Q: What does hybrid DFT (HSE06) give for K2SrCd2S4 (space group No. 12)?
A: The average nearest-neighbor distance at the 4-coordinate Cd site is 2.579 Å.

Q: What does DFT (r2SCAN) give for CdGa2S4 (space group No. 82) (fixed CoGa2S4 cell)?
A: The average nearest-neighbor distance at the 4-coordinate Cd site is 2.476 Å.